First-principles data

PBE0-D3(BJ)/SMD//B3LYP-D4 gives the GeF3-NH2 + H3PO4 reaction in water (Ge–N cleavage, cluster model of an oxidized Ge nitride surface) (3 additional explicit waters, etchant concentration 1 mol/L, associative mechanism, alternative to the lowest-energy path located) (remark: this method missed its lab check; rough, as a constrained structure stands in for a saddle) a largest free energy barrier at 25 °C measured from the reactants or any preceding minimum of 89.4 kJ/mol.
ωB97M-V/SMD//B3LYP-D4 predicts that the aqueous cleavage of the Ge-H bond of GeH2(GeH3)-H (a cluster model of germanium) by HF with H3O⁺ (3 further explicit waters, etchant at 1 mol/L, its parts already together, direct path with no adduct) (remark: this method missed its lab check; ωB97M-V's barriers for Ge and SiGe are far above those from measured etch rates) has a largest free energy barrier at 25 °C measured from the reactants or any preceding minimum of 134.5 kJ/mol and a log₁₀(k_TST/s⁻¹) per bond (25 °C, [preassociated etchant] = 1 M) of -10.8.
LC-ωPBE-D3(BJ)/SMD//B3LYP-D4 gives the hydrolytic cleavage of the Si-C bond in aqueous Si(OH)3-CH3 (a cluster representing a low-k OSG dielectric) (no further explicit waters, etchant at 1 mol/L, an alternative to the lowest path found, dissociative path) (remark: this method missed its lab check) a largest free energy barrier at 25 °C measured from the reactants or any preceding minimum of 227.5 kJ/mol.
r2SCAN-D4/SMD//B3LYP-D4 gives the aqueous cleavage of the Si-O bond of Si(OH)2F-OSiH3 (a cluster model of SiO2) by HF2⁻ (4 further explicit waters, etchant at 1 mol/L, an alternative to the lowest path found, associative path) (remark: this method missed its lab check) a largest free energy barrier at 25 °C measured from the reactants or any preceding minimum of 30.4 kJ/mol.
LC-ωPBE-D3(BJ)/SMD//B3LYP-D4 gives the aqueous hydrolysis of the germanium model compound Ge(GeH3)(OH)2-GeH3 at the Ge-Ge bond (1 further explicit water, in pure water, an alternative to the lowest path found, direct path with no adduct) (remark: this method missed its lab check; ωB97M-V's barriers for Ge and SiGe are far above those from measured etch rates) a largest free energy barrier at 25 °C measured from the reactants or any preceding minimum of 177.1 kJ/mol.
ωB97M-V/SMD//B3LYP-D4 predicts that the aqueous cleavage of the Ge-Si bond of Ge(OH)-Si at a corner of a ten-atom cage cut from silicon and capped with H, as on a (111) face, with Si elsewhere (a cluster model of SiGe) by HF2⁻ (3 further explicit waters, etchant at 1 mol/L, direct path with no adduct) (remark: this method missed its lab check; a lower path may exist; ωB97M-V's barriers for Ge and SiGe are far above those from measured etch rates) has a largest free energy barrier at 25 °C measured from the reactants or any preceding minimum of 145.1 kJ/mol, a log10 of the pseudo-first-order Eyring rate constant per bond in s⁻¹ at 25 °C and 1 mol/L etchant of -12.6 and a log10 of the bimolecular Eyring rate constant per bond (L mol⁻¹ s⁻¹, 25 °C, dilute limit) of -12.6.
ωB97M-V/C-PCM//B3LYP-D4 predicts that the aqueous oxidation of the Si-H bond of SiH(SiH3)2-H (a cluster model of silicon) by HO2⁻ (4 further explicit waters, etchant at 1 mol/L, multistep oxidation) (remark: this method missed its lab check) has a largest free energy barrier at 25 °C measured from the reactants or any preceding minimum of 76.6 kJ/mol and a log10 of the pseudo-first-order Eyring rate constant per bond in s⁻¹ at 25 °C and 1 mol/L etchant of -0.6.
ωB97M-V/SMD//B3LYP-D4 predicts that hydrolysis of the silicon-oxygen (Si-O) bond of the SiO2 model cluster Si(OSiH3)3-OH in water, promoted by ethanoic acid (3 additional explicit waters, etchant concentration 1 mol/L, associative mechanism, alternative to the lowest-energy path located) (remark: this method missed its lab check) has a largest free energy barrier at 25 °C measured from the reactants or any preceding minimum of 76.4 kJ/mol.
ωB97M-V/SMD//B3LYP-D4 gives the breaking of the Si-O bond in a cluster model of SiGe, SiH(GeH3)2-OH, on reaction with F⁻ in the aqueous phase (3 additional explicit waters, etchant concentration 1 mol/L, associative mechanism, alternative to the lowest-energy path located) (remark: this method missed its lab check; rough, as a constrained structure stands in for a saddle) a largest free energy barrier at 25 °C measured from the reactants or any preceding minimum of 91.1 kJ/mol.
PBE0-D3(BJ)/SMD//B3LYP-D4 predicts that aqueous-phase scission of the zinc–sulfur bond in Zn(OH)(H2O)2-SH (a molecular model for ZnS) by H3PO4 (alternative path (not the lowest found) with the incoming ligand adding to the metal first, 3 extra explicit waters, 1 M etchant) (remark: this method missed its lab check; the metal has fewer neighbors than in many solids, so may react far more easily than its film; the metal may hold too few waters; ωB97M-V's barriers on metals are below measured ones) has a largest free energy barrier at 25 °C measured from the reactants or any preceding minimum of 67.3 kJ/mol.
ωB97M-V/C-PCM//B3LYP-D4 gives the aqueous cleavage of the Si-H bond of SiH2(CH3)-H (a cluster model of hydrogen-rich SiC or SiCO) by HF (3 additional explicit water molecules, 1 M etchant, direct pathway without adduct formation) (remark: this method missed its lab check) a largest free energy barrier at 25 °C measured from the reactants or any preceding minimum of 106.3 kJ/mol and a log10 of the pseudo-first-order Eyring rate constant per bond in s⁻¹ at 25 °C and 1 mol/L etchant of -5.8.
r2SCAN-D4/SMD//B3LYP-D4 predicts that H3PO4-mediated aqueous Si–O bond hydrolysis in the Si(NH2)(OH)2-OSiH3 cluster model of SiO_xN_y (3 extra explicit H2O, [etchant] = 1 M, associative pathway) (remark: this method missed its lab check; probably overstates the barrier, as another protonated group would leave first; rough, as its top isn't a saddle) has an effective activation Gibbs energy at 25 °C (maximum rise above the lowest preceding minimum, reactants and off-path minima included) of 50.7 kJ/mol and a log10 of the pseudo-first-order Eyring rate constant per bond in s⁻¹ at 25 °C and 1 mol/L etchant of 3.9.
ωB97M-V/C-PCM//B3LYP-D4 predicts that H2F3⁻-mediated Si–N bond breaking in the Si(NH2)(OH)2-NH2 cluster model of silicon nitride in water (3 additional explicit waters, etchant concentration 1 mol/L, associative mechanism, alternative to the lowest-energy path located) (remark: this method missed its lab check; ωB97M-V's Si-N barriers are far below those from measured etch rates) has a largest free energy barrier at 25 °C measured from the reactants or any preceding minimum of 33.6 kJ/mol.
ωB97M-V/SMD//B3LYP-D4 predicts that H3PO4-assisted hydrolysis of the Si–O bond in SiF3-OHf(OH)3 (hafnium silicate cluster model) in aqueous solution (3 extra explicit H2O, [etchant] = 1 M, associative pathway) (remark: this method missed its lab check; the metal has fewer neighbors than in many solids, so may react far more easily than its film; the metal may hold too few waters; forms with a further bridge, which can be much lower, were left out) has an effective activation Gibbs energy at 25 °C (maximum rise above the lowest preceding minimum, reactants and off-path minima included) of 51.4 kJ/mol and a log10 of the pseudo-first-order Eyring rate constant per bond in s⁻¹ at 25 °C and 1 mol/L etchant of 3.8.
r2SCAN-D4/SMD//B3LYP-D4 gives the aqueous cleavage of the Si-C bond of Si(OSiH3)(OH)2-CH3 (a cluster model of a low-k organosilicate) by OH⁻ with N(CH3)4⁺ (3 further explicit waters, etchant at 1 mol/L, its parts already together, associative path) (remark: this method missed its lab check; B3LYP-D4 and ωB97M-V disagree, so the saddle may be misplaced) a largest free energy barrier at 25 °C measured from the reactants or any preceding minimum of 133.6 kJ/mol and a log₁₀(k_TST/s⁻¹) per bond (25 °C, [preassociated etchant] = 1 M) of -10.6.
ωB97M-V/SMD//B3LYP-D4 gives the aqueous cleavage of the In-O bond of InCl2(H2O)-OIn(OH)2(H2O) (a cluster model of In2O3) by water (3 further explicit waters, in pure water, hydrolysis) (remark: this method missed its lab check; the metal has fewer neighbors than in many solids, so may react far more easily than its film; the metal may hold too few waters; ωB97M-V's barriers on metals are below measured ones; forms with a further bridge, which can be much lower, were left out) a largest free energy barrier at 25 °C measured from the reactants or any preceding minimum of 37.8 kJ/mol and a log10 of the Eyring rate constant per bond (s⁻¹) in pure water at 25 °C of 6.2.